DFT results

ordered HgS0.6Se0.4 [R3m], constrained to the Cd5S3Se2 lattice by DFT-PBE -> theoretical band-gap energy 0.00 eV
ordered Sn0.875Ge0.125 [P-43m] by DFT-r2SCAN -> νH 0.256, estimated Vickers hardness (empirical correlation) 4.038 GPa, longitudinal wave velocity of the polycrystalline aggregate 3.824 km s⁻¹, transverse sound velocity vt of the polycrystalline aggregate 2.191 km s⁻¹, Debye temperature derived from elastic moduli 224.4 K
antifluorite Mg2Ge [Fm-3m] by PET-OMAD-S (machine-learned potential) -> lowest q = 0 optical phonon frequency ν_opt (minus sign if imaginary) 209.7 cm-1
ordered Sn0.5Ge0.5 [I2_12_12_1], (001)-plane biaxial strain: -2.4%, cell clamped out of plane by DFT (LDA) -> D(E) averaged from about 0.2 eV below to about 0.2 eV above EF 0.042 states/eV per atom
MoTaS4, nanosheet by r2SCAN+rVV10 -> vacuum work function 6.13 eV
TiSiC2 [P63mc], -1.5% biaxial strain in the (0001) plane by mBJ -> electron band mass 0.41 m₀
GaAlSc2Mg2O8 [Pm], -0.8% strain applied along the [100] axis by DFT (LDA) -> theoretical band-gap energy 3.81 eV
In3GaAs2Sb2 [R3m] by PET-OMat-S (machine-learned potential) -> average volume per atom 31.5 A^3/atom